## 4H-SiC, O_i defect, 4H polytype, charge -1, spin 1/2, about Cs symmetry, nucleus: C with 4 Si at 1.89 to 1.90 Å, 3.52 Å from the atom with the most spin, mean of 2 alike
PBEsol on HSE06 geometries results
remark: this charge is never the stable one; probably depends on the cell's size
isotropic ¹³C hyperfine coupling constant: 44.5 MHz
anisotropic ¹³C HFC A_aniso (A∥ = A_iso + 2A_aniso): 0.09 MHz
N↑ − N↓ in the atom's Voronoi cell: 0.009 electrons